compound  symmetry  system  theory  remark  result
molybdenum disilicide (MoSi2)  I4/mmm, No. 139  iron incorporated on the silicon sublattice  RPBE on r2SCAN geometries  not checked against measurements; may not be converged with the cell's size  solution energy of Fe relative to bulk Fe and bulk Si 1.86 eV
the reaction CH3OH* → CH2OH* + H* on Ru(0001) precovered with 2.0 CH2CHCHCH2 per nm²  -  1.02 nm² cell  rev-vdW-DF2  this method missed its lab check on clean surfaces' barriers  transition-state energy relative to the adsorbed reactant 0.71 eV; transition-state energy relative to the separately adsorbed products 0.92 eV